Calculated properties

one-shot HSE06 on r2SCAN+rVV10 orbitals and geometries gives a free-standing (100) film of 6 cation layers cut from polar orthorhombic (Pca21) Hf0.5Zr0.5O2 (polar axis c, Hf and Zr in alternate planes, 1×2 cell, bare, doped with 1 Mg for Hf and 1 O vacancy per 51 Å² cell, dopants in the middle layers) (remark: not checked against measurements; the doped film is only metastable; includes a rearrangement of a face) a solution energy (taking up rock-salt MgO and giving off monoclinic HfO2) of 1.386 eV per Mg.